{"formula": "SrCd2Ge2", "sg": "I4/mmm", "xc": "HISS", "D(E) averaged from about 0.2 eV below to about 0.2 eV above E_F [states/eV per atom]": 0.307}
{"formula": "Al3InPAs3", "sg": "No. 25", "case": "point defect Mg_In, 1/4 substitution", "xc": "vdW-DF-C09", "computed width of the largest electronic gap close to E_F [eV]": 1.228, "computed electronic gap between occupied and empty levels [eV]": 0.000}
{"formula": "strontium hafnate", "sg": "No. 63", "case": "point defect Re_Sr (8-fold site), 1/8 substitution", "xc": "WC", "remark": "doubtful: it includes the strain energy of another functional's geometry", "substitution energy [eV]": 10.06}
{"formula": "Pd3Co5", "sg": "No. 160", "case": "(11-20) surface, 6.5 Å slab", "xc": "DFT (r2SCAN)", "mean nearest-neighbour distance [angstrom]": 2.413, "slab thickness d between the centres of the outermost atoms [angstrom]": 5.548, "shortest interatomic contact [angstrom]": 2.266}
{"formula": "AgHgSI", "sg": "P212121", "case": "(010) surface, 7.6 Å film", "xc": "DFT (LDA)", "computed bandgap energy [eV]": 1.75}
{"formula": "Al7AgCa2", "sg": "No. 99", "case": "point defect V_Ag^{×}, cell size N_atoms = 40", "xc": "MS-PBEl", "D(E) averaged from about 0.4 eV below to about 0.4 eV above E_F [states/eV per atom]": 0.261}
{"formula": "NiCu3O6", "sg": "Cmmm", "xc": "HSE12s", "largest on-site spin moment [μ_B]": 1.217}
{"formula": "Ag3Pd2Pt", "sg": "No. 164", "xc": "DFT (r2SCAN)", "D(E) averaged from about 0.4 eV below to about 0.4 eV above E_F [states/eV per atom]": 0.617}
{"formula": "Sn3Si4C3", "sg": "No. 1", "case": "point defect V_C^{×} (site 3 of 3), supercell size: 30 atoms, reference: pure elements", "xc": "DFT (r2SCAN)", "E_f [eV]": -2.09}
{"formula": "Al4GaIr", "sg": "No. 141", "xc": "PET-OMAD-S (machine-learned potential)", "min. optical phonon freq. at Γ (imag. as negative) [cm⁻¹]": 102.5}
{"formula": "GaIn2Cu3Se6", "sg": "No. 5", "xc": "rMS-RPBEl", "computed electronic gap between occupied and empty levels [eV]": 0.026}
{"formula": "BiAgSF2", "sg": "No. 63", "case": "(100) surface, 7.6 Å slab", "xc": "hybrid DFT (HSE06)", "computed bandgap energy [eV]": 3.94}